DFT results

monoclinic TlFeS2 (space group #12), (100) facet, 10.1 Å thick layer; LDA (remark: not the ground state; doubtful); vacuum work function 4.16 eV
orthorhombic triiron boride (space group #62), (010) facet, 16.3 Å thick layer; HSE12s (remark: doubtful); vacuum work function 3.64 eV
Ti4Co (space group I4/m), (100) surface, 7.0 Å film; HSE06; vacuum work function 3.70 eV
hexagonal ScTi2Zn6 (space group #191), (10-10) facet, 6.4 Å thick layer; r2SCAN; vacuum work function 4.61 eV